Calculated properties

compound  symmetry  case  theory  remark  result
VMnTlBr₆  P312  -  r2SCAN  -  spin polarisation in the vicinity of the Fermi level 99.99 %; maximum site-projected spin moment 4.553 Bohr magnetons
GaIrSr₂O₆  C2/m  neutral oxygen self-interstitial (Oᵢ), relative to the pure elements, supercell of 30 atoms  MACE-MPA-0 (machine-learned potential)  -  formation enthalpy 1.14 eV
ZnCdSn2O6  R3  -  PBEsol  -  E_form -1.53 eV atom⁻¹
BiCdKCl₆  P312  -  MACE-MPA-0 (machine-learned potential)  without LO-TO splitting  ω_max(Γ) 237 cm^-1
Mg9CdAu6  P1  middle pair  OFR2  doubtful  density of states N(E) averaged over approximately EF ± 0.4 eV 0.323 states/eV per atom
CrInS₃  -  chlorine dopant on a sulfur site (Cl(S)) (next to 1 Cr and 2 In) in a sheet, sublattice concentration 1/12  MS0  doubtful  ionization potential 5.21 eV
ZnLa₂Ca  P4/mmm  neutral calcium vacancy (V(Ca)), 32-site supercell  AM05  -  density of states N(E) averaged over approximately EF ± 0.4 eV 1.252 states/eV per atom
Al₂GaP₃  P31m  -  r2SCAN  -  E_form -0.67 eV atom⁻¹